DFT results

crystal & symmetry & case & method & result \\
\hline
In$_{2}$SnTe$_{4}$ & P$\bar{4}$2m & tin-119 Mössbauer spectra & r2SCAN+rVV10 & Sn Mössbauer shift δ (w.r.t. CaSnO$_{3}$ or SnO$_{2}$) 3.78 mm/s; quadrupole splitting ΔE$_{Q}$ of Sn 0.22 mm/s; V$_{zz}$(Sn) -2.67 ×10²¹ V/m²; η$_{Q}$(Sn) 0.00 \\
SrPd$_{4}$Sn$_{4}$ & I4/m & tin-119 Mössbauer spectra & DFT-r2SCAN & Sn Mössbauer shift δ (w.r.t. CaSnO$_{3}$ or SnO$_{2}$) 1.80 mm/s; quadrupole splitting ΔE$_{Q}$ of Sn 0.55 mm/s; V$_{zz}$(Sn) -6.10 ×10²¹ V/m²; η$_{Q}$(Sn) 0.74 \\
Na$_{3}$Sc$_{3}$SnO$_{8}$ & R$\bar{3}$m & tin-119 Mössbauer spectra & DFT-r2SCAN & Sn Mössbauer shift δ (w.r.t. CaSnO$_{3}$ or SnO$_{2}$) 0.21 mm/s; quadrupole splitting ΔE$_{Q}$ of Sn -0.42 mm/s; V$_{zz}$(Sn) 5.05 ×10²¹ V/m²; η$_{Q}$(Sn) 0.00 \\
herzenbergite (SnS) & - & tin-119 Mössbauer spectra & r2SCAN+rVV10 & Sn Mössbauer shift δ (w.r.t. CaSnO$_{3}$ or SnO$_{2}$) 3.32 mm/s; quadrupole splitting ΔE$_{Q}$ of Sn 1.02 mm/s; V$_{zz}$(Sn) -12.1 ×10²¹ V/m²; η$_{Q}$(Sn) 0.32 \\
BeSn2F6 & C2/c & 119Sn Mössbauer spectrum & r2SCAN+rVV10 & Sn Mössbauer shift δ (w.r.t. CaSnO$_{3}$ or SnO$_{2}$) 3.64 mm/s; quadrupole splitting ΔE$_{Q}$ of Sn 1.90 mm/s; V$_{zz}$(Sn) -22.9 ×10²¹ V/m²; η$_{Q}$(Sn) 0.08 \\
Cu$_{2}$MnSn & Fm$\bar{3}$m & tin-119 Mössbauer spectra & DFT-r2SCAN & Sn Mössbauer shift δ (w.r.t. CaSnO$_{3}$ or SnO$_{2}$) 1.44 mm/s; quadrupole splitting ΔE$_{Q}$ of Sn 0.00 mm/s \\
Y$_{6}$SnGe$_{2}$Te$_{3}$ & C2/m & tin-119 Mössbauer spectra & r2SCAN+rVV10 & Sn Mössbauer shift δ (w.r.t. CaSnO$_{3}$ or SnO$_{2}$) 1.91 mm/s; quadrupole splitting ΔE$_{Q}$ of Sn -0.27 mm/s; V$_{zz}$(Sn) 3.13 ×10²¹ V/m²; η$_{Q}$(Sn) 0.53 \\
(H$_{3}$O)$_{2}$SnF$_{6}$·2H$_{2}$O & P2$_{1}$/c & tin-119 Mössbauer spectra & r2SCAN+rVV10 & Sn Mössbauer shift δ (w.r.t. CaSnO$_{3}$ or SnO$_{2}$) -0.26 mm/s; quadrupole splitting ΔE$_{Q}$ of Sn 0.51 mm/s; V$_{zz}$(Sn) -5.83 ×10²¹ V/m²; η$_{Q}$(Sn) 0.57 \\